Computed values

Cr2PAs in Pmn21, +2% uniaxial strain along [010] by GGA-PBE -> d_max from P to its first coordination shell 2.806 angstrom, average lateral strain -0.521 %
tantalum niobium phosphide (TaNbP₂) in Imm2, no. 44, -0.5% uniaxial strain along [010] by GGA-PBEsol -> d_max from P to its first coordination shell 2.520 angstrom, average lateral strain 0.161 %
Ga2Al2PAs3 in Cm, +1% uniaxial strain along [100] by GGA-PBEsol -> d_max from P to its first coordination shell 2.396 angstrom, average lateral strain -0.210 %
TaNbAsP in Imm2, no. 44 by GGA-PBE -> d_max from P to its first coordination shell 2.571 angstrom
indium gallium aluminum phosphide (In₂Ga₂AlP₅) in Cm, no. 8, +1% biaxial strain in the (010) plane by GGA-PBEsol -> d_max from P to its first coordination shell 2.564 angstrom, lattice strain Δd/d_0 of the (010) planes -0.611 %
Al₃NPSb in Cm, no. 8, +0.5% uniaxial strain along [100] by r²SCAN -> d_max from P to its first coordination shell 2.411 angstrom, average lateral strain -0.146 %
Ga₄N₂PAs in Pm, no. 6, +2.4% biaxial strain in the (010) plane by GGA-PBEsol -> d_max from P to its first coordination shell 2.439 angstrom, lattice strain Δd/d_0 of the (010) planes -1.867 %
Ta₂AsP in Imm2, no. 44, -1% biaxial strain in the (001) plane by r²SCAN -> d_max from P to its first coordination shell 2.542 angstrom, lattice strain Δd/d_0 of the (001) planes 0.965 %
Ga2PAs in Cm, +1.2% biaxial strain in the (010) plane by GGA-PBEsol -> d_max from P to its first coordination shell 2.400 angstrom, lattice strain Δd/d_0 of the (010) planes -0.578 %
indium gallium aluminum phosphide (InGaAl₂P₄) in Pm, no. 6, -1.5% uniaxial strain along [010] by r²SCAN -> d_max from P to its first coordination shell 2.550 angstrom, average lateral strain 0.352 %
Ga₃AlP₂As₂ in Pm, no. 6, -0.8% biaxial strain in the (001) plane by GGA-PBE -> d_max from P to its first coordination shell 2.394 angstrom, lattice strain Δd/d_0 of the (001) planes 0.434 %
Al3P2As in Pmm2 by GGA-PBE -> d_max from P to its first coordination shell 2.400 angstrom
Zn₃PAs in Cmme, no. 67, at 4 GPa by r²SCAN -> d_max from P to its first coordination shell 2.418 angstrom, volume change -4.728 %
MnP-type iron monophosphide in Pnma, no. 62, -2% biaxial strain in the (010) plane by GGA-PBE -> d_max from P to its first coordination shell 2.587 angstrom, lattice strain Δd/d_0 of the (010) planes 1.995 %
Al₄NPAs₂ in Cm, no. 8, +3% biaxial strain in the (001) plane by r²SCAN -> d_max from P to its first coordination shell 2.459 angstrom, lattice strain Δd/d_0 of the (001) planes -2.257 %
NaGe3P3 in Pmc21, -3% biaxial strain in the (001) plane by GGA-PBE -> d_max from P to its first coordination shell 2.398 angstrom, lattice strain Δd/d_0 of the (001) planes 2.771 %
In₄PO₄I in C2/m, no. 12, +3% uniaxial strain along [100] by r²SCAN -> d_max from P to its first coordination shell 2.668 angstrom, average lateral strain -0.929 %
tantalum rhenium molybdenum phosphide (TaReMo₂P₄) in Pmm2, no. 25 by GGA-PBE -> d_max from P to its first coordination shell 2.521 angstrom
MnPO₄ (manganese(III) phosphate) in Cmcm, no. 63, +1% biaxial strain in the (001) plane by GGA-PBE -> d_max from P to its first coordination shell 1.572 angstrom, lattice strain Δd/d_0 of the (001) planes -0.742 %
lithium molybdenum iron phosphide (Li₄MoFe₃P₄) in Amm2, no. 38, -3% biaxial strain in the (100) plane by GGA-PBE -> d_max from P to its first coordination shell 2.808 angstrom, lattice strain Δd/d_0 of the (100) planes 2.170 %
As₂P₅I₃ in Cm, no. 8, at 4 GPa by PBE+D3(BJ) -> d_max from P to its first coordination shell 2.473 angstrom, volume change -15.47 %
Ba₂Fe₄P₃Br₃ in Amm2, no. 38, -3% uniaxial strain along [100] by GGA-PBEsol -> d_max from P to its first coordination shell 2.352 angstrom, average lateral strain 1.153 %
CuGaPCl in I2₁2₁2₁, no. 24 by GGA-PBE -> d_max from P to its first coordination shell 2.306 angstrom
Sb2AsPO10 in C2, -2.25% uniaxial strain along [001] by GGA-PBE -> d_max from P to its first coordination shell 1.559 angstrom, average lateral strain 0.164 %
indium gold aluminum phosphide (InAuAl₂P₄) in Pmm2, no. 25, -1.6% uniaxial strain along [010] by GGA-PBEsol -> d_max from P to its first coordination shell 2.555 angstrom, average lateral strain 0.548 %
InGaPAs in Pmm2, no. 25 by GGA-PBE -> d_max from P to its first coordination shell 2.572 angstrom
indium aluminum phosphide (In₅AlP₆) in Cm, no. 8, -3% uniaxial strain along [001] by GGA-PBEsol -> d_max from P to its first coordination shell 2.550 angstrom, average lateral strain 0.833 %
MnPS₃ (manganese phosphorus trisulfide) in C2/m, no. 12, +0.8% biaxial strain in the (001) plane by rev-vdW-DF2 -> d_max from P to its first coordination shell 2.207 angstrom, lattice strain Δd/d_0 of the (001) planes -0.330 %